Computed values

[PBEsol] K2Te in Fm-3m, (111) surface, 4.8 Å film: E_vac − E_VBM = 3.42 eV